Simulation summary

| formula | symmetry | theory | net magnetization [Bohr magnetons per atom] |
|---|---|---|---|
| tetragonal ZrZnGa4Al10 | P4/mmm, No. 123 | r²SCAN | 0.0 |
| CsTi4Ge2Si2Te4 | Cmm2 | r²SCAN | 0.0 |
| BeB2 | Cmcm | r²SCAN | 0.0 |
| TiBeB | P63/mmc | r²SCAN | 0.0 |
| Be5PoTe4 | I-4 | r2SCAN+rVV10 | 0.0 |
| hexagonal ZrBeSi | P63/mmc, No. 194 | r²SCAN | 0.0 |
| hexagonal Mg4NiO5 | P63/mmc, No. 194 | r2SCAN+U | 0.0 |
| TaNb2MoS2 | P4mm | PBEsol | 0.0 |